DFT results

According to PBE, the NbC/AlN/GaN heterostructure under −2.4% strain with an 11-monolayer barrier and In in channel monolayer 3 (remark: planes in order from the GaN) has a sheet density of 20.0 10¹²/cm², a mean barrier height of 2.13 eV, a least buckling of a nitride plane of 0.61 Å, a depth of the electron gas of 5.98 Å and a subband splitting of 1.16 eV.